Relaxed structures from a DFT study of N on P's site at the B core of the 30° Shockley partial in BP (F-43m)

They can include metastable forms and reference structures, such as a clean host or a free molecule. Learned potentials proposed many of the starting structures, and made any amorphous part.

The defect in the dipole's cell (B288NP287), relaxed in r2SCAN:
576
Lattice="17.1489 -15.7539 0.7958 16.2748 15.7539 -0.6512 0 0 12.8304" pbc="T T T"
P 10.004 7.541 -0.248
B 11.876 8.191 -0.156
B 22.997 8.185 -0.194
P 13.771 4.909 -0.102
P 19.339 4.908 -0.081
B 15.626 5.56 -0.082
B 21.177 5.568 -0.123
P 15.608 7.525 -0.095
P 21.158 7.522 -0.134
B 17.462 8.175 -0.09
P 17.467 10.138 -0.069
P 11.892 10.169 -0.138
B 13.768 10.809 -0.078
B 19.318 10.788 -0.087
P 17.549 2.288 -0.013
B 13.819 2.944 -0.048
B 19.385 2.948 -0.035
B 25.013 2.894 0.019
P 13.812 12.776 -0.016
P 19.341 12.751 -0.036
B 15.687 13.431 0.01
P 10.334 -0.368 0.145
P 15.792 -0.333 0.085
B 12.127 0.314 0.074
B 17.622 0.324 0.065
B 10.367 -2.345 0.242
B 21.474 -2.274 0.212
P 23.42 -5.542 0.36
B 8.579 -5.029 0.378
B 25.289 -4.856 0.448
P 8.58 -3.117 0.374
P 25.294 -2.848 0.402
P 6.721 -5.633 0.468
B 4.905 -2.351 0.573
B 27.189 -2.218 0.725
P 4.955 -0.355 0.704
B 3.173 0.331 0.787
P 32.962 -0.336 0.924
B 31.146 0.337 0.966
P 3.358 2.309 0.958
B 5.261 2.952 1.032
P 27.344 -0.216 1.067
P 5.303 4.923 1.101
B 27.338 2.951 1.275
P 27.569 4.928 1.266
B 7.186 5.554 1.255
B 9.069 8.216 1.322
P 9.143 2.24 1.43
N 25.766 2.432 1.44
P 10.962 4.902 1.423
B 23.938 5.614 1.375
P 23.925 7.549 1.382
B 11.002 2.93 1.489
B 22.141 2.963 1.511
P 16.562 4.905 1.532
P 22.11 4.923 1.467
B 12.825 5.562 1.482
B 18.408 5.559 1.522
P 12.813 7.534 1.464
P 18.388 7.519 1.51
B 14.677 8.182 1.504
B 20.233 8.17 1.481
P 20.232 10.125 1.498
P 14.688 10.15 1.527
B 16.55 10.8 1.544
P 7.673 -0.543 1.598
P 24.108 -0.205 1.646
B 20.405 0.332 1.64
P 14.765 2.287 1.581
P 20.319 2.295 1.569
B 16.609 2.943 1.579
P 16.589 12.766 1.602
B 18.446 13.423 1.595
B 16.812 -12.771 1.748
P 13.026 -0.343 1.712
P 18.575 -0.33 1.672
B 9.383 0.29 1.715
B 14.856 0.323 1.681
P 14.951 -13.433 1.755
P 16.862 -10.807 1.806
B 18.725 -10.153 1.824
P 18.744 -8.184 1.848
B 15.024 -7.542 1.844
P 15.015 -5.577 1.833
B 16.862 -4.918 1.822
P 11.289 -2.981 1.848
P 16.822 -2.953 1.776
B 13.113 -2.306 1.788
B 18.666 -2.294 1.772
B 13.157 -10.173 1.856
P 13.174 -8.204 1.873
B 20.61 -7.529 1.888
P 20.607 -5.554 1.871
B 11.32 -4.94 1.887
B 22.473 -4.883 1.929
P 22.449 -2.899 1.863
B 24.317 -2.185 1.919
B 25.752 0.793 1.908
P 24.352 -8.207 2.029
B 9.498 -7.563 1.97
P 9.491 -5.622 1.975
B 7.649 -2.439 1.965
P 26.232 -5.544 2.093
B 5.8 -4.987 2.096
P 5.811 -3.041 2.127
B 28.113 -4.909 2.245
P 28.146 -2.931 2.312
B 6.026 0.294 2.278
B 30.05 -2.308 2.389
P 2.263 -0.343 2.373
B 0.445 0.331 2.418
P 30.234 -0.33 2.551
B 28.452 0.34 2.623
P 6.211 2.259 2.628
P 28.444 2.326 2.769
B 24.96 3.038 2.795
B 8.129 2.868 2.941
P 8.131 4.872 2.903
P 24.864 4.971 2.931
B 26.697 5.622 2.884
B 10.004 5.55 2.992
P 10.004 7.542 2.96
B 23.004 8.176 3.012
P 11.961 2.276 3.141
P 23.103 2.332 3.08
P 13.768 4.907 3.106
P 19.343 4.907 3.125
B 15.624 5.56 3.126
B 21.183 5.566 3.081
P 15.608 7.525 3.112
P 21.161 7.521 3.072
B 11.875 8.194 3.051
B 17.463 8.176 3.117
P 17.47 10.14 3.137
P 11.888 10.175 3.07
B 13.764 10.811 3.132
B 19.324 10.791 3.12
B 23.092 0.364 3.198
P 17.553 2.288 3.194
B 13.814 2.941 3.161
B 19.389 2.946 3.169
P 13.805 12.779 3.196
P 19.357 12.756 3.169
B 15.678 13.431 3.222
P 17.717 -13.438 3.338
P 15.809 -0.332 3.289
P 21.308 -0.312 3.275
B 12.067 0.313 3.304
B 17.641 0.325 3.269
B 14.026 -12.762 3.366
B 19.593 -12.776 3.364
P 14.088 -10.806 3.436
P 19.646 -10.81 3.428
B 15.941 -10.151 3.419
P 15.956 -8.188 3.442
B 17.81 -7.532 3.446
P 17.801 -5.568 3.434
B 14.089 -4.921 3.436
P 14.051 -2.96 3.393
P 19.616 -2.946 3.4
B 15.885 -2.297 3.368
B 21.462 -2.272 3.42
P 10.232 -0.375 3.375
B 21.522 -10.164 3.488
P 10.426 -8.2 3.549
P 21.545 -8.187 3.508
B 12.263 -7.539 3.488
P 12.253 -5.585 3.478
B 19.655 -4.91 3.454
B 10.352 -2.331 3.454
B 23.416 -7.533 3.598
P 23.423 -5.542 3.566
B 8.554 -4.964 3.592
P 8.54 -3.003 3.59
P 25.313 -2.863 3.604
P 6.719 -5.629 3.679
B 25.295 -4.863 3.65
B 4.938 -2.354 3.778
B 25.806 0.582 3.822
B 27.232 -2.258 3.916
P 5.076 -0.374 3.886
B 3.245 0.321 3.965
P 27.461 -0.29 4.166
P 32.935 -0.335 4.153
B 31.111 0.334 4.198
P 3.371 2.303 4.156
B 5.267 2.943 4.228
P 5.307 4.919 4.303
P 25.806 2.408 4.444
B 27.618 3.034 4.42
P 27.624 4.971 4.459
B 7.188 5.552 4.46
B 9.068 8.216 4.53
P 9.117 2.231 4.647
P 10.956 4.897 4.632
B 23.949 5.568 4.588
P 23.934 7.523 4.592
P 24.19 -0.247 4.738
B 10.989 2.921 4.699
B 22.172 2.968 4.708
P 16.563 4.905 4.738
P 22.113 4.919 4.677
B 12.822 5.559 4.689
B 18.409 5.558 4.728
P 12.812 7.532 4.67
P 18.388 7.517 4.716
B 14.677 8.18 4.712
B 20.233 8.168 4.688
P 14.69 10.148 4.733
P 20.229 10.122 4.707
P 14.768 2.287 4.786
P 20.335 2.296 4.772
B 16.611 2.943 4.785
B 16.553 10.799 4.75
P 16.592 12.765 4.805
B 18.452 13.422 4.796
P 13.043 -0.342 4.901
P 18.57 -0.328 4.895
B 14.867 0.323 4.875
B 20.396 0.334 4.868
P 14.931 -13.435 4.957
B 16.799 -12.771 4.952
P 16.857 -10.808 5.013
B 18.721 -10.153 5.031
P 15.021 -5.57 5.041
B 16.865 -4.913 5.03
P 11.293 -2.983 5.048
P 16.823 -2.95 4.984
B 13.116 -2.307 4.99
B 18.666 -2.292 4.982
B 9.274 0.279 4.985
B 13.185 -10.136 5.059
P 13.191 -8.184 5.079
P 18.742 -8.185 5.055
B 15.034 -7.529 5.051
B 20.608 -7.53 5.095
P 20.605 -5.557 5.077
B 11.322 -4.943 5.088
B 22.47 -4.889 5.133
P 22.447 -2.91 5.063
B 24.314 -2.209 5.103
P 24.352 -8.208 5.235
B 9.5 -7.569 5.165
P 9.492 -5.628 5.163
P 26.229 -5.543 5.304
B 5.795 -4.992 5.308
B 7.623 -2.433 5.263
P 5.798 -3.049 5.354
B 28.109 -4.912 5.462
P 28.143 -2.935 5.534
B 30.037 -2.307 5.607
P 2.291 -0.344 5.558
B 0.472 0.331 5.605
B 5.911 0.311 5.552
P 7.612 -0.54 5.665
P 30.147 -0.323 5.788
P 6.185 2.271 5.85
B 28.3 0.364 5.863
P 28.463 2.338 5.997
P 8.126 4.875 6.114
B 26.706 5.605 6.092
B 8.118 2.877 6.153
B 24.904 2.968 6.172
P 24.877 4.929 6.176
B 10.002 5.55 6.2
P 10.004 7.54 6.167
B 23.003 8.169 6.214
P 11.971 2.277 6.345
P 23.091 2.317 6.314
P 13.771 4.909 6.313
P 19.342 4.906 6.332
B 15.627 5.56 6.334
B 21.181 5.565 6.289
P 15.609 7.525 6.321
P 21.161 7.518 6.279
B 11.877 8.19 6.258
B 17.463 8.174 6.325
P 17.467 10.138 6.346
P 11.892 10.167 6.276
B 13.768 10.807 6.337
B 19.319 10.787 6.329
B 23.236 0.364 6.389
P 17.554 2.288 6.4
B 13.82 2.944 6.368
B 19.394 2.947 6.373
P 13.813 12.775 6.399
P 19.341 12.75 6.38
B 15.687 13.43 6.425
P 17.722 -13.438 6.538
P 15.794 -0.333 6.5
P 21.384 -0.315 6.465
B 12.127 0.313 6.49
B 17.625 0.325 6.48
B 14.044 -12.769 6.598
B 19.597 -12.779 6.563
P 14.09 -10.805 6.647
P 19.648 -10.812 6.632
B 15.942 -10.151 6.629
P 17.803 -5.566 6.642
B 14.087 -4.92 6.645
P 14.046 -2.958 6.602
P 19.621 -2.943 6.606
B 15.881 -2.296 6.576
B 21.473 -2.277 6.625
P 10.334 -0.369 6.561
B 21.523 -10.168 6.693
P 15.958 -8.187 6.651
P 21.544 -8.19 6.714
B 12.264 -7.539 6.696
B 17.812 -7.531 6.655
P 12.249 -5.584 6.687
B 19.658 -4.909 6.662
B 10.367 -2.346 6.657
P 10.423 -8.201 6.757
B 23.415 -7.536 6.805
P 23.419 -5.545 6.774
B 8.58 -5.031 6.794
P 8.58 -3.119 6.789
P 25.294 -2.854 6.817
P 6.724 -5.643 6.88
B 25.289 -4.86 6.861
B 4.905 -2.352 6.988
B 27.21 -2.251 7.142
P 4.955 -0.356 7.12
B 3.172 0.33 7.201
P 32.96 -0.337 7.338
B 31.144 0.335 7.38
P 3.354 2.309 7.372
B 5.258 2.952 7.447
P 27.363 -0.282 7.501
P 5.301 4.923 7.516
B 27.599 3.023 7.652
P 27.618 4.963 7.678
B 7.185 5.553 7.67
B 9.068 8.214 7.737
P 9.142 2.24 7.845
P 25.772 2.394 7.842
P 10.961 4.902 7.838
B 23.941 5.596 7.796
P 23.929 7.537 7.799
B 11.001 2.929 7.904
B 22.153 2.965 7.926
P 16.565 4.905 7.947
P 22.111 4.921 7.884
B 12.825 5.562 7.897
B 18.412 5.557 7.937
P 12.813 7.534 7.879
P 18.39 7.517 7.925
B 14.678 8.182 7.92
B 20.237 8.167 7.897
P 14.688 10.15 7.942
P 20.234 10.122 7.913
P 7.672 -0.544 8.013
P 14.769 2.287 7.997
P 20.328 2.296 7.983
B 16.617 2.943 7.995
B 16.551 10.8 7.96
P 16.589 12.766 8.017
B 18.446 13.423 8.01
P 13.027 -0.343 8.127
P 18.579 -0.329 8.086
P 24.079 -0.272 8.079
B 9.382 0.29 8.13
B 14.858 0.323 8.096
B 20.411 0.333 8.055
P 14.962 -13.434 8.17
B 16.817 -12.772 8.162
P 16.863 -10.808 8.221
B 18.724 -10.155 8.239
P 15.021 -5.571 8.248
B 16.866 -4.913 8.237
P 16.825 -2.95 8.19
B 13.113 -2.307 8.203
B 18.668 -2.292 8.187
B 13.184 -10.141 8.272
P 13.19 -8.187 8.288
P 18.743 -8.187 8.263
B 15.034 -7.531 8.259
B 20.606 -7.534 8.303
P 20.601 -5.563 8.286
B 11.32 -4.941 8.302
B 22.462 -4.899 8.344
P 11.289 -2.981 8.264
P 22.432 -2.926 8.277
B 24.284 -2.229 8.334
P 24.351 -8.208 8.444
B 9.5 -7.568 8.386
P 9.492 -5.625 8.391
B 7.649 -2.441 8.38
B 25.765 0.536 8.411
P 26.232 -5.547 8.509
B 5.803 -4.994 8.51
P 5.812 -3.045 8.542
B 28.115 -4.92 8.665
P 28.154 -2.948 8.731
B 6.025 0.294 8.693
B 30.055 -2.313 8.807
P 2.263 -0.343 8.788
B 0.445 0.331 8.832
P 30.241 -0.334 8.971
B 28.464 0.337 9.046
P 6.21 2.259 9.043
P 28.51 2.33 9.198
P 8.13 4.872 9.319
B 26.699 5.611 9.305
B 8.129 2.869 9.356
B 24.847 3.101 9.443
P 24.845 5.001 9.403
B 10.004 5.551 9.407
P 10.004 7.542 9.376
B 23.008 8.166 9.434
P 23.067 2.33 9.54
P 13.769 4.907 9.521
P 19.347 4.906 9.543
B 15.625 5.559 9.541
B 21.187 5.563 9.502
P 15.609 7.524 9.527
P 21.163 7.518 9.49
B 11.875 8.193 9.469
B 17.464 8.175 9.532
P 11.889 10.173 9.489
B 13.765 10.809 9.549
B 19.324 10.79 9.534
B 23.092 0.353 9.632
P 11.961 2.276 9.556
P 17.563 2.288 9.613
B 13.815 2.941 9.576
B 19.404 2.946 9.592
P 17.471 10.14 9.552
P 13.807 12.777 9.613
P 19.357 12.755 9.584
B 15.68 13.431 9.638
P 15.81 -0.332 9.704
P 21.306 -0.317 9.695
B 12.068 0.313 9.718
B 17.644 0.325 9.684
P 17.715 -13.438 9.757
B 14.067 -12.763 9.803
B 19.591 -12.777 9.781
P 19.645 -10.811 9.844
B 15.946 -10.149 9.837
P 14.051 -2.959 9.809
P 19.613 -2.948 9.816
B 15.886 -2.296 9.783
B 21.459 -2.279 9.837
P 10.232 -0.375 9.79
P 14.098 -10.803 9.856
B 21.521 -10.165 9.904
P 15.959 -8.186 9.859
P 21.543 -8.189 9.924
B 12.266 -7.539 9.904
B 17.812 -7.532 9.863
P 12.254 -5.585 9.895
P 17.801 -5.568 9.85
B 14.091 -4.92 9.852
B 19.654 -4.913 9.87
B 10.352 -2.332 9.869
P 10.427 -8.205 9.966
B 23.415 -7.536 10.014
P 23.42 -5.547 9.982
B 8.555 -4.965 10.008
P 8.54 -3.004 10.005
P 25.305 -2.871 10.02
P 6.721 -5.635 10.096
B 25.294 -4.867 10.067
B 4.938 -2.355 10.192
B 27.235 -2.266 10.328
P 5.075 -0.374 10.301
B 25.804 0.528 10.3
B 3.245 0.321 10.38
P 27.481 -0.304 10.598
P 32.94 -0.335 10.569
B 31.121 0.334 10.616
P 3.371 2.303 10.572
B 5.267 2.943 10.644
P 5.307 4.919 10.719
B 27.614 3.023 10.829
P 27.621 4.962 10.88
B 7.188 5.552 10.876
B 9.068 8.217 10.947
P 25.808 2.367 10.974
P 10.956 4.897 11.047
B 23.947 5.578 11.045
P 23.932 7.53 11.032
P 9.117 2.231 11.061
B 10.989 2.921 11.114
P 22.115 4.92 11.106
B 12.822 5.559 11.105
B 18.409 5.558 11.143
P 12.812 7.531 11.086
P 18.388 7.518 11.132
B 14.678 8.18 11.127
B 20.233 8.168 11.104
P 14.69 10.148 11.149
P 20.229 10.122 11.122
P 24.18 -0.27 11.176
P 14.769 2.287 11.2
P 20.342 2.295 11.213
B 16.612 2.943 11.2
B 22.184 2.968 11.165
P 16.563 4.905 11.153
B 16.553 10.799 11.166
P 16.593 12.765 11.221
B 18.452 13.422 11.212
P 13.043 -0.342 11.316
P 18.568 -0.328 11.312
B 14.867 0.323 11.29
B 20.394 0.332 11.289
P 14.937 -13.435 11.395
B 16.803 -12.771 11.382
P 16.858 -10.808 11.433
B 18.721 -10.153 11.449
B 16.865 -4.914 11.446
P 16.823 -2.951 11.401
B 13.116 -2.307 11.405
B 18.666 -2.292 11.399
B 9.274 0.279 11.4
B 13.183 -10.141 11.478
P 13.19 -8.187 11.497
P 18.742 -8.185 11.472
B 15.033 -7.531 11.468
B 20.607 -7.532 11.512
P 15.02 -5.571 11.457
P 20.603 -5.559 11.494
B 11.322 -4.942 11.504
B 22.467 -4.894 11.55
P 11.293 -2.983 11.463
P 22.441 -2.918 11.481
B 24.305 -2.223 11.525
B 9.499 -7.568 11.583
P 9.493 -5.627 11.579
P 24.352 -8.208 11.651
P 26.229 -5.542 11.721
B 5.795 -4.99 11.723
B 7.623 -2.432 11.677
P 5.798 -3.048 11.768
B 28.108 -4.908 11.881
P 28.139 -2.925 11.953
B 30.038 -2.304 12.023
P 2.292 -0.344 11.974
B 0.474 0.332 12.022
B 5.911 0.312 11.966
P 7.612 -0.539 12.079
P 30.159 -0.321 12.205
B 28.32 0.358 12.276
P 6.186 2.271 12.265
P 28.404 2.329 12.436
P 8.126 4.875 12.529
B 26.701 5.61 12.512
B 8.119 2.877 12.568
P 24.893 4.902 12.633
B 10.003 5.55 12.615
B 23.223 0.36 12.81
P 11.97 2.277 12.759
P 23.133 2.308 12.781
P 21.378 -0.315 12.883
P 17.727 -13.438 12.959
B 14.011 -12.769 13.034
B 19.601 -12.778 12.982
P 19.65 -10.811 13.049
B 15.937 -10.154 13.047
P 14.046 -2.959 13.017
P 19.621 -2.943 13.023
B 15.88 -2.297 12.992
P 14.08 -10.811 13.067
B 21.524 -10.167 13.11
P 15.955 -8.19 13.067
P 21.545 -8.189 13.13
B 12.261 -7.541 13.112
B 17.81 -7.533 13.071
P 12.248 -5.585 13.103
P 17.802 -5.567 13.058
B 14.085 -4.921 13.06
B 19.658 -4.909 13.078
P 10.422 -8.2 13.173
B 23.416 -7.534 13.222
